Calculated properties

alpha-quartz silicon(IV) oxide (P3221), sodium interstitial neighboring oxygen-site carbon, charge 0, spin 1/2, about C1 symmetry, nucleus: O with 2 Si at 1.61 to 1.62 Å, 2.8 Å from the atom with the most spin by r²SCAN on HSE06 geometries (remark: in a test radical the isotropic part was over 25% off the all-electron value) -> isotropic ¹⁷O HFCC -11.4 MHz, ¹⁷O anisotropic hfi parameter (A∥ − a)/2 -4.39 MHz
gaseous BOBr, name: bromooxoboron by binary-encounter-Bethe (BEB) theory on G0W0 levels//ωB97X-D3(BJ) (remark: not checked against measurements) -> total EI cross section (200 eV) 5.21 Å², total EI cross section (500 eV) 3.09 Å², total EI cross section (1000 eV) 1.88 Å²
amorphous phase of In-Ga-Zn-O with 1:1:4 cation stoichiometry, Zn atom (bonded to 4 O; 3.83 Å from the defect) at an O vacancy holding one H (charge +1; as H on metal; the missing O was bonded to 2 In and 2 Zn; nearest metals In at 1.9 Å, Zn at 2.0 Å, Zn at 2.2 Å, In at 3.0 Å and Ga at 3.0 Å) by r2SCAN (remark: not checked against measurements; a learned potential made the glass; without the cell's charged background, about 0.2 eV higher per unit of positive charge; with the core hole its sign may differ) -> initial-state contribution to the Zn 1s binding energy shift from the average over Zn atoms in the defect-free film -0.20 eV, initial-state ΔBE(Zn 1s) vs. the same atom without the defect -0.06 eV
outward diffusion of S at the Si-terminated PtSi(011) surface, axes b < a < c, 1.3 S atoms/nm², from its most stable site 2.37 to 4.73 Å deep to that up to 2.37 Å deep by RPBE on rescaled rev-vdW-DF2 geometries (remark: not checked against measurements; metastable, as a structure with a displaced host atom lies lower; the saddle leads to a state with a displaced host atom; not the effective barrier, as the route passes a lower minimum that would trap the atom) -> energy of the saddle point relative to the starting site, without zero-point energy 0.44 eV
V_O filled by one H in amorphous Sn-Zn-O, Sn:Zn = 2:1, site average by HSE06 (relaxed in HSE06) + transition-state theory with r²SCAN prefactors (remark: a learned potential made the glass; not checked against measurements; in r2SCAN it would probably ionise first at some sites) -> log10 k_hop(100 °C) in s⁻¹, minimum-Ea transfer of H from a metal cation to a lattice oxygen giving OH, charge state +1 -0.3, log10 k_hop(250 °C) in s⁻¹, minimum-Ea transfer of H from a metal cation to a lattice oxygen giving OH, charge state +1 3.6, log10 k_hop(400 °C) in s⁻¹, minimum-Ea transfer of H from a metal cation to a lattice oxygen giving OH, charge state +1 5.8
mono-H diamond(100)-(2×1), one H per dimer atom, etch step (*C)2(*CH)CH + Cl2(g) → (*C)2CHCl + *CHCl (Cl2 breaking the C-C dimer bond), 1.01 nm^2 surface supercell by r²SCAN+rVV10 -> ΔZPE of reaction (separated reactants → product) 0.12 eV
the reaction 7/4 TiI4(g) + 4 Si2Cl6(g) → TiSi(s) + 3/4 TiCl4(g) + 7 SiCl3I(g) by CCSD(T) with measured sublimation enthalpies and rev-vdW-DF2's formation energy of the solid -> heat of reaction at 298 K (ΔH) -0.17 eV
thermal ALD of MoSi2 on Si-terminated tetragonal MoSi2(112) from MoCl4, then SiCl4, then H2, doses: 10 Pa for 2 s then 100 Pa for 10 s then 100 Pa for 10 s, with 5 s purges by a mean-field microkinetic model on rev-vdW-DF2 (worse than guessing on published processes) (remark: this model missed its lab check; some by-products' volatility is assumed; no growth of MoSi2; that may be false, as this functional puts deposition too far uphill) -> net Mo atom uptake per ALD cycle at 300 °C 0.097 atoms/nm², net Si atom uptake per ALD cycle at 300 °C -0.0091 atoms/nm²
amorphous phase of In-Ga-Zn-O with 5:1:3 cation stoichiometry, In atom (bonded to 6 O; 3.92 Å from the defect) at an O vacancy holding two H (charge 0; as two H on metals; the missing O was bonded to 2 In and 2 Zn; nearest metals In at 2.1 Å, Zn at 2.3 Å, In at 2.4 Å, Zn at 2.6 Å and Zn at 3.7 Å) by HSE06 on r²SCAN geometries (remark: such values missed their lab check, which had only other elements; a learned potential made the glass) -> ¹¹⁵In C_Q 120 MHz
AlCl3 on acac-precovered (2.5 nm⁻²) Al-terminated RuAl(100), 1.61 nm² cell, acac: acetylacetonate by optB88-vdW//rev-vdW-DF2 (remark: the same calculation in rev-vdW-DF2 missed its lab check on clean surfaces) -> surface binding energy of the adsorbate, Eb (negative if bound) -2.90 eV
amorphous phase of In-Ga-Zn-O with 1:4:1 cation stoichiometry, Ga atom (with a share of the trapped electrons; neighbours O at 1.90, 1.91 and 1.93 Å; nearest metal In at 2.68 Å; 3.85 Å from the defect) at interstitial H (charge -1; as a hydroxyl; nearest metals Ga at 2.5 Å, In at 2.7 Å, In at 2.8 Å, In at 3.2 Å and Ga at 3.2 Å) by r²SCAN ΔSCF (remark: not checked against measurements; a learned potential made the glass; metals trap two of the electrons, and in HSE06 such forms are almost never as stable as charge +1; without the cell's charged background, about 0.2 eV higher per unit of positive charge) -> Ga 2p chemical shift in binding energy, referenced to the average of all Ga sites in the defect-free film -1.12 eV
anatase TiO2 (I41/amd), vanadium (V, which isn't a vacancy) on Ti's site, net spin 0 μB at charge +1 and 1 μB at charge 0 by HSE06 + one-dimensional multiphonon theory (remark: the carrier changes its orbital on the way; the host also self-traps holes; such values missed their lab check badly, and real capture can be far faster) -> hole trapping cross-section at room temperature, direct multiphonon mechanism, trap charge 0 before capture 1.1e-20 cm², hole trapping cross-section at 150 K, direct multiphonon mechanism, trap charge 0 before capture 6.1e-21 cm², hole trapping cross-section at 450 K, direct multiphonon mechanism, trap charge 0 before capture 2.8e-20 cm², hole capture coefficient Cp at room temperature by direct multiphonon capture, initial charge state 0 1.1e-13 cm³/s, apparent activation energy Eσ for hole capture at charge 0, from the cross-section near 300 K 0.05 eV